DFT results

## Bi2InTi5 (I4/mcm)
DFT (LDA) results
remark: doubtful: it includes the strain energy of another functional's geometry
formation energy: -0.2 eV per atom

## ZnZr2N (R-3m)
vdW-DF-cx results
electronic DOS in a window of about ±0.2 eV centered on the Fermi energy: 0.585 states/eV per atom
mean Fermi speed: 3.396 10⁵ m/s

## SnGeO3 (P21/c), sheet, 2 layers
rVV10 results
cleavage energy: 0.3 J/m²

## Pd3CaSi2 (Imm2), Hf substituting for Ca (site 2 of 2), 1 out of 6
DFT-r2SCAN results
energy of substitution: 1.8 eV

## SnCa2S4 (Pbam)
GAM results
remark: doubtful: it includes the strain energy of another functional's geometry
formation energy: -1.1 eV per atom

## Zn3Rh2IrZr3 (P31m)
optB88-vdW results
electronic DOS in a window of about ±0.4 eV centered on the Fermi energy: 0.724 states/eV per atom

## 1T-SiTe2, Ru substituting for Si, 1 out of 9
r2SCAN+rVV10 results
lattice parameter along the a axis: 3.794 Å
unit cell dimension c: 6.702 Å
mean dopant–neighbour distance over the 6 closest atoms: 2.640 Å
ΔV_atom/V_atom: -0.803 %

## PbSnS2 (Pmmn), (010) surface, 5.8 Å film
DFT-HSE06 results
computed lowest direct band-gap energy E_dir: 1.950 eV

## ordered Sr4.5Ca0.5Si3 (C2/m)
DFT-r2SCAN results
lattice parameter along the a axis: 11.34 Å
lattice constant b: 15.85 Å
unit cell dimension c: 8.022 Å

## Ga2Gd (10-11) surface (P6/mmm), slab thickness = 10.8 Å
HSEsol results
E_vac − E_F: 4.0 eV

## CuAgCo (C2/m)
EAM (force field) results
V/N: 14 Å³ per atom

## IrW2Ta2 (I4/mmm)
DFT-r2SCAN results
electronic DOS in a window of about ±0.4 eV centered on the Fermi energy: 0.729 states/eV per atom

## cobalt yellow (CoK3N6O12), neutral K vacancy (site 1 of 2), 44-atom simulation cell
DFT-r2SCAN results
average nearest-neighbor outward relaxation at the defect site: 0.006 Å
largest displacement magnitude among host-lattice atoms: 0.033 Å

## ordered TlBr0.8I0.2 (I4/mmm)
DFT-PBEsol results
formation energy: -0.9 eV per atom

## AlCoTi (001) surface (Cmcm), slab thickness = 10.0 Å
SevenNet-0 (machine-learned potential) results
surface energy: 1.8 J/m²

## Al2ZnCu4Ti (P4/mmm), neutral Al antisite on the Zn site, 32-atom simulation cell
DFT-r2SCAN results
electronic DOS in a window of about ±0.4 eV centered on the Fermi energy: 0.377 states/eV per atom